First-principles data

r2SCAN predicts that an In atom (bonded to 5 O and 1 H; to 5 O without the defect; 2.08 Å from the defect) at interstitial H (charge -1; as H on metal; nearest metals Zn at 1.8 Å, Ga at 1.8 Å, In at 2.1 Å, In at 2.7 Å and Zn at 3.1 Å) in non-crystalline InGaZnO<sub>4</sub> (remark: not checked against measurements; a learned potential made the glass; usually not the lowest form at this charge; without the cell's charged background, about 0.2 eV higher per unit of positive charge; with the core hole its sign may differ) has an initial-state In 1s core-level shift (CLS) from the mean In binding energy in the defect-free film of 0.12 eV and an initial-state contribution to the In 1s binding energy shift, referenced to the same atom with no defect present of 0.18 eV.
r2SCAN+rVV10 gives the reaction O-H* + BMe3 → O-BMe2* + CH4 (first ligand exchange) on (101)-oriented alpha-cristobalite SiO<sub>2</sub> with a silanol number of 4.9 OH/nm2 (all single silanols) (1.63 nm² cell) a highest occupied level of the slab relative to the vacuum level before the reaction of -8.31 eV, a vacuum-referenced LUMO level of the slab prior to the reaction of -1.59 eV and a Δμ<sub>⊥</sub> per cell (TS minus unreacted surface, positive toward vacuum) of 0.14 e Å.